DFT results

Q: What does DFT (r2SCAN) give for manganese ruthenium rhodium antimonide (MnRuRhSb) (F-43m)?
A: The formation energy from the elements is -0.37 eV/atom.